DFT results

r2SCAN gives ZrC on InGaP2(001) an interface energy E_int of 0.08 J m-2.
r2SCAN with HSE06 band edges predicts that AlGaAs₂(110) covered by AuSn (remark: this method failed its lab check) has a Schottky barrier Φ_n of 1.05 eV and a Schottky barrier Φ_p of 0.69 eV.
r2SCAN+rVV10 predicts that orthorhombic IrSi(101) grown on cubic ScN(100) has a d_min (film–substrate) of 1.83 Å and an interface dipole of 2.01 eV.
r2SCAN+rVV10 predicts that Fm-3m Rh(110) on I41/amd TbPO4(100) has a d_min (film–substrate) of 2.07 Å and an interface dipole of -0.03 eV.